1. a shorted capacitor of wurtzite Ga0.67Sc0.33N (0001) between Ir(111) electrodes, 8 cation planes thick, ordered alloy with zigzag chains of the rarer cation, fcc Ir strained to fit the film, abrupt single-domain model, at the interface that the polarization points away from: r²SCAN+rVV10 (remark: not checked against measurements) number of contacts from film Sc to electrode Ir, normalized by interface area 14.1 per nm², minimum Sc(film)–Ir(electrode) interatomic distance d_min 2.73 Å, mean contact distance d(Sc_film–Ir_electrode) 3.21 Å